F penetration into CoSi(100) (Co/Si termination), 1.3 × 10¹⁴ F atoms/cm², migration from the most favorable site no deeper than 2.15 Å to the most favorable one 2.15–4.3 Å deep
functional: rev-vdW-DF2
remark: not checked against measurements; the saddle leads to a state with a displaced host atom; not the effective barrier, as the route passes a lower minimum that would trap the atom
energy of the saddle point relative to the starting site (without zero-point energy): 0.71 eV

C penetration into RhAl(110) (Al/Rh termination), 1.3 × 10¹⁴ C atoms/cm², migration from the most favorable site no deeper than 2.15 Å to the most favorable one 2.15–4.3 Å deep
functional: BEEF-vdW on rescaled rev-vdW-DF2 geometries
remark: not checked against measurements; not the effective barrier, as the route passes a lower minimum that would trap the atom
energy of the saddle point relative to the starting site (without zero-point energy): 1.61 eV